{"formula": "ZnFeSnO4", "sg": "Imma", "xc": "r2SCAN+U and HSE06", "maximum polar LO phonon wavenumber [cm⁻¹]": 662}
{"formula": "InAlO3", "sg": "Pnma", "xc": "r2SCAN", "maximum polar LO phonon wavenumber [cm⁻¹]": 759}
{"formula": "MnZr(BO3)2", "sg": "R-3", "xc": "r2SCAN+U and HSE06", "maximum polar LO phonon wavenumber [cm⁻¹]": 1392}
{"formula": "K5CuSb2", "sg": "R-3m", "xc": "r2SCAN and r2SCAN+rVV10", "maximum polar LO phonon wavenumber [cm⁻¹]": 255}